First-principles data

* NbSiO4 in No. 141, start: r²SCAN: spin-polarised G0W0@r²SCAN (with r²SCAN+U's spin-orbit coupling added) G0W0 quasiparticle band gap including spin-orbit coupling (r2SCAN starting point) 2.33 eV, energy separation between spin-up and spin-down conduction band minima from single-shot GW on r2SCAN with SOC 0.00 eV, onset of unoccupied d states measured from the conduction band bottom (G0W0+SOC, r2SCAN starting point) 0.00 eV